According to DFT (r2SCAN), As on Zr's site in monoclinic ZrO2 (space group P21/c) (net spin 1 μB at charge 0 and 0 μB at charge -1) (remark: one charge is never the lowest (negative U); such energies were too low in their lab check) has a vertical emission energy for radiative electron capture at charge state 0 of 1.89 eV and a vertical excitation energy from the defect level to the CBM, initial charge state -1 of 3.78 eV. At the HSE06 on r²SCAN geometries level, ZnTe (F-43m) with P on 6.25% of the Te sites (1.1×10²¹ cm⁻³) (periodic array of neutral dopants, at the undoped r2SCAN+rVV10 lattice, no spin-orbit coupling) (remark: this method missed its lab check) shows a doping-induced increase in optical bandgap of 0.370 eV, an optical effective mass of holes m*_opt of 0.541 m_0 and an unscreened Drude plasma energy of 1.68 eV. According to rev-vdW-DF2//r²SCAN+rVV10, the reaction PH3(g) + Cl* → PH2* + HCl(g) (exchange with a surface group; the two bonds swap partners) at a surface Ge atom on Cl-covered Ge(001)-2×1 (2.56 nm² cell) (remark: not checked against measurements) has an E_ads of the unreacted molecule (negative = bound) of -0.12 eV, a reaction energy with both reactants and products at infinite separation of 0.12 eV, a reaction energy to the adsorbed product state, referenced to the separated reactants, before desorption of 0.08 eV and an E_des of the gaseous product of 0.04 eV. According to LAK on r²SCAN geometries, InAlP2 (P-4m2) with Cd on 3.12% of the In sites (3.4×10²⁰ cm⁻³) (ordered alloy, periodic array of neutral dopants, at the undoped r2SCAN lattice, no spin-orbit coupling) (remark: not checked against measurements) has a number of free holes per dopant atom of 1. According to r²SCAN+rVV10, Pca2₁ HfO2 with 6.25% La on cation sites and compensating vacancies on 1.56% of O sites, dopants filling adjacent cation planes perpendicular to the b axis in turn (mechanically free Hf30La2O63 cell, single-domain switching by way of Pbcm, oxygen traversing the cation layers) has a V/N_cation at the transition state of 33.09 Å3 and a calculated bandgap energy (at the transition state) of 3.77 eV. According to HSE06 on r²SCAN geometries, an O atom (bonded to 4 In; 3.18 Å from the defect) at an O vacancy holding one H (charge +1; as H on metal; the missing O was bonded to 3 In; nearest metals In at 2.1 Å, In at 2.2 Å, In at 2.5 Å, Zn at 3.1 Å and Zn at 3.1 Å) in amorphous indium zinc oxide with an atomic In:Zn ratio of 2:1 (remark: such values missed their lab check; a learned potential made the glass) has a ¹⁷O C_Q of 3.67 MHz. At the r²SCAN molecular dynamics level, the recoil ejection of SiF from the surface of α-cristobalite SiO2(101) with 4.9 F per nm² (kick 50° from the outward normal at a random open azimuth to the group SiF as a whole, which has 3 Si-O bonds to the surface and whose Si lies 1.45 Å below the highest atom, 1.63 nm² cell at 0 K, one trajectory after a recoil of 29.55 eV) shows a strongest force attracting the SiF species back towards the surface of 9.38 eV/Å, an upward displacement of the SiF at maximum restoring force of 0.66 angstrom, a polar angle of the SiF flight direction upon escape from the surface of 68 degrees, a lateral KE of the ejected SiF as it comes clear of 7.76 eV, a ro-vibrational KE of SiF upon detachment from the surface of 0.10 eV and a kinetic energy E_k of the slab as the SiF comes free of the surface of 3.16 eV. According to hybrid DFT (HSE06), the Ti-O pair (Ti_Hf–O_i) in monoclinic hafnia (charge -1, spin 1/2, about C1 symmetry, nucleus: Hf with 8 O at 2.05 to 2.33 Å, 2.12 Å from the atom with the most spin) (remark: this charge is never the stable one) has a N↑ − N↓ in the atom's Voronoi cell of -0.015 electrons, a PAW-sphere s spin population of the atom of -0.001 electrons, a p-orbital spin population in the atom's PAW sphere of -0.001 electrons and a d contribution to the site's PAW-sphere spin magnetisation of -0.015 electrons.